Calculated properties

Within r2SCAN+rVV10, a shorted capacitor of wurtzite Al0.67Sc0.33N (0001) on Pt(111) and under W-ended WN(0001) (8 cation planes thick, ordered alloy with zigzag chains of the rarer cation, fcc Pt and NiAs-type WN strained to fit the film, abrupt single-domain model, polarized toward the top interface, at the interface that the polarization points away from) (remark: not checked against measurements) is found to have a N(film)–Pt(electrode) contacts per unit interface area of 10.9 per nm², a length of the shortest contact between nitrogen in the film and platinum in the electrode of 2.09 angstrom, a mean contact distance d(N_film–Pt_electrode) of 2.12 angstrom, a Sc(film)–Pt(electrode) contacts per unit interface area of 14.5 per nm², a length of the shortest contact between scandium in the film and platinum in the electrode of 2.66 angstrom and a mean contact distance d(Sc_film–Pt_electrode) of 3.31 angstrom.